Computed values

Q: What does r2SCAN+rVV10 give for bismuth diselenide [C2/m]?
A: The vibrational free energy at 50 K is 19 meV/atom, the vibrational free energy at 100 K is 11 meV/atom, the vibrational free energy at 200 K is -18 meV/atom, the vibrational free energy at 298 K is -59 meV/atom, the vibrational free energy at 600 K is -230 meV/atom and the vibrational free energy at 1000 K is -515 meV/atom.